First-principles data

formula	method	result
surface reaction IrH(CO)2_ads → Ir(CO)2_ads + H_ads on single-crystal Ir(111)	rev-vdW-DF2	Ir–H distance in the transition state, breaking bond 2.36 angstrom; magnitude of the imaginary vibrational wavenumber at the saddle point, slab kept rigid 41 cm-1; net adsorbate charge at the transition state from Bader analysis -0.14 e; zero-point energy correction to the forward activation energy -0.06 eV
IrH(PF3)4(a) + H(a) → Ir(PF3)4(a) + H2(a) step at the silicon-terminated (011) plane of IrSi (indexed with b < a < c)	rev-vdW-DF2	Ir–H distance in the transition state, breaking bond 2.14 angstrom; H–H distance of the newly forming bond in the transition structure 0.90 angstrom; magnitude of the imaginary vibrational wavenumber at the saddle point, slab kept rigid 89 cm-1; net adsorbate charge at the transition state from Bader analysis -0.26 e; zero-point energy correction to the forward activation energy -0.05 eV